At the DFT (r2SCAN) level, an O atom (bonded to 1 In and 2 Ga; 3.10 Å from the defect) at an O vacancy (charge 0; the missing O was bonded to 2 Ga and 1 Zn; nearest metals Zn at 1.6 Å, Ga at 1.8 Å, Ga at 1.8 Å, Zn at 3.2 Å and In at 3.4 Å) in amorphous InGaZnO4 cooled from the melt at 270 K/ps (remark: not checked against measurements; a learned potential made the glass; with the core hole its sign may differ) shows a ΔE_B(O 1s, initial state) with respect to the pristine-film O average of 0.36 eV and an initial-state O 1s core-level binding energy shift relative to the same atom in the defect-free structure of 0.07 eV.